First-principles data

Task: estimate the rev-vdW-DF2 result for the band of the Si-O stretch of O bonded to Ga and Si (mixed with the Ga-O stretch of O bonded to Ga and Si; one mode per cell) at the reacting site before the step Ga-O-H* + HfCl4 → Ga-O-HfCl3* + HCl (earlier: GaMe3 binds at O-H and loses Me as CH4, then H2O replaces the grafted group's Me with OH, releasing CH4 (twice)) on SiO2(101) (α-cristobalite, 4.9 single silanols/nm²) (in-plane cell area of 1.6 nm²).
Answer: mean bond distance of the stretching bonds 1.607 Å